Calculated properties

Formula  Symmetry  Method  Remark  Result
cryolite-type sodium hexafluorochromate(III)  -  HSE  -  magnitude of the largest Cr magnetic moment within atomic spheres 2.43 μB
PaHg2Br5  I4/mmm, no. 139  HSE  -  magnitude of the largest Pa magnetic moment within atomic spheres 0.92 μB
FeAgSi2O6  C2/c, no. 15  HSE  -  magnitude of the largest Fe magnetic moment within atomic spheres 4.04 μB; magnitude of the largest O magnetic moment within atomic spheres 0.10 μB
VErF6  Fm-3m, no. 225  HSE  4f moments left out  magnitude of the largest V magnetic moment within atomic spheres 1.55 μB
SnCeK2Se4  P2/m, no. 10  HSE  HSE06 closes the semilocal gap, though in our runs on magnetic salts it nearly always widened so narrow a gap, so its electrons may have settled in another state  magnitude of the largest Ce magnetic moment within atomic spheres 0.99 μB
FeNi3Y4O12  P-1, no. 2  HSE  -  magnitude of the largest Fe magnetic moment within atomic spheres 3.79 μB; magnitude of the largest Ni magnetic moment within atomic spheres 1.25 μB; magnitude of the largest O magnetic moment within atomic spheres 0.10 μB
NbNiCa2O6  P2_1/m, no. 11  HSE  -  magnitude of the largest Ni magnetic moment within atomic spheres 1.14 μB; magnitude of the largest O magnetic moment within atomic spheres 0.24 μB
ZnSrF5  C2/c, no. 15  HSE  -  magnitude of the largest Zn magnetic moment within atomic spheres 0.34 μB; magnitude of the largest F magnetic moment within atomic spheres 0.20 μB
Ti2I5Br  Amm2, no. 38  HSE  -  magnitude of the largest Ti magnetic moment within atomic spheres 0.83 μB
VI2  R-3m  HSE  -  magnitude of the largest V magnetic moment within atomic spheres 2.70 μB
K3NaMn2Cl9  P-3m1  HSE  -  magnitude of the largest Mn magnetic moment within atomic spheres 4.16 μB
FeLuTeO6  P-31c, no. 163  HSE  -  magnitude of the largest Fe magnetic moment within atomic spheres 4.06 μB